DFT results

Compound  Space group  Functional  Remark  Maximum zone-center phonon frequency (no LO-TO splitting) [1/cm]
MgAl3  No. 65  MACE-MPA-0 (machine-learned potential)  without LO-TO splitting  288